Calculated properties

PBE0-D3(BJ) predicts that gaseous Mo(PF3)3 has a Mo-P distance (centre to ligand) of 2.197 Å, an intrinsic atomic orbital charge on the central Mo of -0.35 e and a Bader charge on the central Mo of 0.55 e.